DFT results

Crystal  Symmetry  Method  Hull distance [meV per atom]  Cohesive energy [eV/atom]  Theoretical density [g/cm^3]
C10H6ClNO  P21/c  r2SCAN+rVV10  314  5.34  1.66